Calculated properties

MoGeSi(110) slab [I4mm, tetragonal], t$_{film}$ = 11.5 Å by DFT-PBEsol → E$_{surf}$ 2.19 J m⁻²
α-titanium(0001) slab [P6$_3$/mmc, hexagonal], t$_{film}$ = 13.9 Å by DFT-PBEsol (remark: doubtful: it includes the strain energy of another functional's geometry) → E$_{surf}$ 2.26 J m⁻²; vs measured: Ti (P63/mmc): mean surface energy 1.7 J/m²
Ta$_2$CSe(010) slab [Imm2, orthorhombic], t$_{film}$ = 6.4 Å by PET-OMat-S (machine-learned potential) → E$_{surf}$ 1.18 J m⁻²
MgZnO$_2$(11$\bar{2}$0) slab [R3m, rhombohedral], t$_{film}$ = 8.1 Å by rigid-ion Morse (force field) → E$_{surf}$ 1.28 J m⁻²
TiTa$_2$(0001) slab [P$\bar{3}$m1, trigonal], t$_{film}$ = 11.3 Å by EAM (force field) → E$_{surf}$ 2.35 J m⁻²
InGaSb$_2$(010) slab [Cm, monoclinic], t$_{film}$ = 8.6 Å by DFT (LDA) (remark: doubtful: it includes the strain energy of another functional's geometry) → E$_{surf}$ 0.56 J m⁻²
WN (tungsten mononitride) [P6$_3$mc, hexagonal], (10$\bar{1}$0) slab, t$_{film}$ = 7.5 Å by DFT-PBE (remark: doubtful: it includes the strain energy of another functional's geometry) → E$_{surf}$ 1.33 J m⁻²
rh-indium oxide(0001) slab, t$_{film}$ = 9.8 Å by PET-OMat-S (machine-learned potential) → E$_{surf}$ 1.05 J m⁻²
SnS$_2$ (tin disulfide) [Fd$\bar{3}$m, cubic], (001) slab, t$_{film}$ = 7.8 Å by DFT-PBEsol → E$_{surf}$ 0.38 J m⁻²
dhcp Co [P63/mmc], (0001) surface, 13.9 Å film by EAM (force field) → E$_{surf}$ 2.31 J m⁻²; vs measured: Co (phase not stated): mean surface energy 2.282 J/m² (high temperature, printed temperature unit doubtful)
3R-copper indium oxide(10$\bar{1}$0) slab, t$_{film}$ = 3.8 Å by MACE-MPA-0+D3(BJ) (machine-learned potential) → E$_{surf}$ 1.22 J m⁻²
Nb$_5$Te$_4$(001) slab [I4/m, tetragonal], t$_{film}$ = 3.6 Å by PET-MAD-S 1.6 (machine-learned potential) → E$_{surf}$ 1.18 J m⁻²
rock-salt lanthanum antimonide(001) slab, t$_{film}$ = 12.9 Å by MACE-MPA-0 (machine-learned potential) → E$_{surf}$ 0.48 J m⁻²
Hf$_2$CN(010) slab [Pmmn, orthorhombic], t$_{film}$ = 4.6 Å by DFT-PBEsol (remark: doubtful: it includes the strain energy of another functional's geometry) → E$_{surf}$ 2.03 J m⁻²
InGaN2 [R-3m], (11-20) surface, 9.4 Å film by PET-MAD-S 1.6 (machine-learned potential) → E$_{surf}$ 1.58 J m⁻²
wurtzite MgTe [P63mc], (11-20) surface, 6.8 Å film by PW91 → E$_{surf}$ 0.34 J m⁻²